inverse Heusler CoFe2Ge, (110) facet by r2SCAN meta-GGA → work function Φ 4.63 eV
Na3C7H2 in P321 by r2SCAN+rVV10 → ρ_calc 2.03 g cm⁻³, signed distance to the hull of all other phases (positive above) 50 meV atom⁻¹, cohesive energy 5.22 eV per atom, D(EF) 0.13 per eV per atom